Computed values

Task: estimate the GGA-PBEsol result for the band of the Si-O stretch of OH bonded to Si (mixed with the bend of OH bonded to Si; motion of the slab's own bonds; the lower in wavenumber of 2 such; one mode per cell) at the reacting site before the step O-MoOCl3* + H2S → O-MoOCl2(SH)* + HCl (earlier: MoOCl4 binds at O-H and loses Cl as HCl) on (101)-oriented alpha-cristobalite SiO$_{2}$ with 4.9 Q3 Si-OH surface sites per nm² (1.6 nm² per periodic cell) (remark: such values missed their lab check in r2SCAN+rVV10; less sure, as it couples to atoms that were held).
Answer: harmonic wavenumber 843 cm-1